DFT results

| compound | case | functional | remark | segregation energy from a substitutional site in bulk Mo (negative if bound) (most stable site) [eV] |
|---|---|---|---|---|
| Mg-doped Σ9 (114)[1-10] symmetric tilt grain boundary in bcc Mo | 0.84 nm² per solute atom | r2SCAN | this method missed its lab check | -1.10 |